{"formula": "wurtzite AlN", "case": "Be replacing Al (Be_{Al}), net spin 1 μB at charge 0 and 0 μB at charge -1", "xc": "r2SCAN", "remark": "from an extrapolated curve; such values missed their lab check", "Franck–Condon relaxation energy in charge state 0 after a vertical transition from charge state -1 [eV]": 0.82, "Huang–Rhys S of the final charge state 0 after a vertical transition at the geometry of charge state -1": 16}
{"formula": "Mo", "sg": "Im-3m", "case": "W_Mo + N_i defect complex, 108-site supercell, 3.93 Å apart, sharing 1 host neighbour, N beside 6 Mo", "xc": "r2SCAN", "remark": "not checked against measurements", "binding energy (positive for attraction) [eV]": -0.029}
{"formula": "hydroxylated anatase TiO2(001), with 4.7 terminal OH per nm²", "case": "O atom (in C6H18N3O3Ti; bonded to 2 O) of the adsorbed product of the step O-Ti(NMe2)3* + O3 → O-Ti(NMe2)2(NMeCH2-OOOH)* (earlier: Ti(NMe2)4 binds at O-H and loses NMe2 as HNMe2), coverage 0.78 per nm²", "xc": "r²SCAN on r²SCAN+rVV10 geometries", "remark": "the real surface's full reconstruction is left out; the product may have lower forms", "Bader atomic charge q(O) in the electronic ground state [e]": -0.04}
{"formula": "amorphous In-Ga-Zn-O (In:Ga:Zn = 1:2:1)", "case": "Zn atom (with a share of the trapped electrons; neighbours O at 1.94, 1.97 and 2.04 Å; nearest metal In at 2.66 Å; 1.74 Å from the defect) at an O vacancy (charge 0; the missing O was bonded to 2 In, 1 Ga and 1 Zn; nearest metals Zn at 1.7 Å, In at 2.1 Å, In at 2.1 Å, Ga at 2.5 Å and In at 3.3 Å)", "xc": "r2SCAN", "remark": "not checked against measurements; a learned potential made the glass; with the core hole its sign may differ", "Zn 1s binding energy shift without final-state effects, relative to the Zn average in the defect-free film [eV]": 0.42, "initial-state Zn 1s core-level shift (CLS) from the same atom's binding energy in the pristine structure [eV]": 0.57}
{"formula": "CCHCHCCO adsorbed on Pt(111)", "xc": "rev-vdW-DF2", "sum of net atomic Bader charges over the adsorbate [e]": -0.26, "ΔWF on adsorption, 1.29 nm² per adsorbate [eV]": -0.38, "top harmonic vibrational frequency of the adsorbed species [1/cm]": 3097}
{"formula": "α-cristobalite SiO2(101) surface with 4.9 single silanol groups/nm²", "case": "reaction O-SiH(NMe2)2* + H2O → O-Si(NMe2)2(OH)* + H2 (co-reactant's ligand exchange; following O-H* + SiH(NMe2)3 → O-SiH(NMe2)2* + HNMe2; the grafted Si is bonded to one O of the surface), 1.63 nm² cell", "xc": "r²SCAN+rVV10", "zero-point energy correction to the activation barrier from the adsorbed state [eV]": -0.12, "zero-point correction to ETS − E(separated reactants) [eV]": -0.01, "change in zero-point energy upon adsorption, before any reaction [eV]": 0.11, "ZPE correction to the reaction energy from separated reactants to separated products [eV]": -0.14}
{"formula": "F on O's site in amorphous In-Ga-Zn oxide (In:Ga:Zn = 3:2:1)", "case": "at an O site originally bonded to Ga at 1.86 Å, Ga at 1.95 Å, In at 2.15 Å", "xc": "HISS", "remark": "a learned potential made the glass; not checked against measurements; one site in one model; a lower form exists; includes a lasting rearrangement of the glass", "Fermi level, counted upwards from the conduction band minimum, at which the ion takes two electrons and parts into a neutral O vacancy and a distant ion (charge +1) [eV]": 0.72}
{"formula": "α-GeSe", "case": "Mn in an interstitial position (Mn_{i})", "xc": "r²SCAN+rVV10 with HSE06 band edges", "remark": "a lower state may be missing; less sure for a partly filled d or f shell", "charge-state transition level (2+/0) referenced to the VBM [eV]": 0.72, "charge-state transition level (2+/0) under the CBM [eV]": 0.64}
{"formula": "wurtzite GaN", "sg": "P63mc", "case": "F-Ca pair (F_{i}–Ca_{Ga}), in its lowest form at each charge", "xc": "DD-r²SCAN", "remark": "not checked against measurements", "charge-state transition level (-/2-) referenced to the VBM [eV]": 1.64, "shift per unit pressure of the (-1/-2) defect level measured from the valence band edge, ET − EV [meV/GPa]": 8, "pressure derivative of the (-1/-2) level depth below the conduction-band minimum [meV/GPa]": 30}
{"formula": "amorphous-phase As2Se3", "case": "reaction As-Se + HF → As-F + H-Se of one molecule with one As-Se bond, at one 2.4 Å bond picked as typical, with the attacked As bonded to 3 Se, and the leaving Se to 2 As at an angle of 100° to the bond", "xc": "PBE0-D3(BJ) on r²SCAN+rVV10 geometries", "remark": "a learned potential made the glass", "theoretical zone-center band gap of the bare supercell before adding the molecule [eV]": 2.62, "theoretical HOMO–LUMO gap of the reactant-complex cell at Γ [eV]": 2.60, "theoretical band gap Eg of the simulation cell (Γ point, product) [eV]": 2.59}
{"formula": "amorphous HfO2 with 6.7 F/nm²", "case": "ligand transfer F* + BBr3 → Br* + BFBr2, which hands Br to a top Hf atom (originally bonded to 5 F and 1 O), 1.19 nm² cell", "xc": "HSE06-D3(BJ)//r²SCAN+rVV10", "remark": "r2SCAN+rVV10 missed its lab check on barriers; no saddle was found; one patch of a glass that a learned potential made; the surface is metastable, as it has a lower form", "E(TS) − E(adsorbed state) [eV]": 1.01}
{"formula": "3C-SiC", "sg": "F-43m", "case": "Cl on C's site, net spin 1 μB at charge +2 and 0 μB at charge +1", "xc": "r2SCAN", "configuration coordinate displacement ΔQ for the +2/+1 transition [amu^½ Å]": 0.27, "peak atomic displacement for the +2/+1 charge-state pair [Å]": 0.02}